DFT results

Task: estimate the PBEsol result for Ni7 Pd1 Si8 [No. 8] (-3% biaxial strain parallel to (001), zero out-of-plane strain).
Answer: theoretical VBM–CBM gap 0.0 eV

Task: estimate the GW (G0W0 from PBE) result for Ba2 La1 O6 Ta1 [No. 148] (under 16 GPa).
Answer: theoretical minimum direct band gap 5.314 eV

Task: estimate the PBEsol result for Ca1 P2 Zn2 [No. 164] (+3% isotropic strain within the (10-10) plane).
Answer: strain energy per atom 14.90 meV atom⁻¹ and ⟨σ∥⟩ (tension positive) 4.307 GPa

Task: estimate the PBEsol result for Cu1 O1 S1 Y1 [No. 25] (+2.4% isotropic strain within the (001) plane) (remark: doubtful).
Answer: ⟨σ∥⟩ (tension positive) 4.871 GPa